crystal & space group & theory & shear modulus [GPa] & modulus of elasticity [GPa] \\
\hline
delafossite copper scandium oxide & #166 & r²SCAN+rVV10 & 48 & 131 \\
ordered NbW0.5Mo0.5 & #225 & r2SCAN & 78 & 210 \\
Hf5Se4 & #87 & r2SCAN & 51 & 130 \\
Zr2B & I4/mcm & r2SCAN & 51 & 136 \\
Mn3TeO8 & #1 & r²SCAN+U & 85 & 221 \\
ilmenite-type MgMnO3 & - & r2SCAN & 102 & 258 \\
BaScO3 & #221 & r2SCAN & 50 & 133 \\
Mo3Co2N & P4132 & r2SCAN & 97 & 262 \\